{"formula": "luzonite AsCu₃S₄", "case": "Ir on the As site, 1 in every 4 substituted", "xc": "TM", "DOS within ~0.4 eV of E_F [states/eV per atom]": 0.246}
{"formula": "ordered Ga₀.₃₇₅Al₀.₆₂₅P₀.₂₅As₀.₇₅", "sg": "R3m", "case": "neutral As monovacancy (site 3 of 6), 48-atom supercell", "xc": "DFT-HSE06", "theoretical largest gap near E_F [eV]": 0.487, "theoretical electronic gap between occupied and empty levels [eV]": 0.000}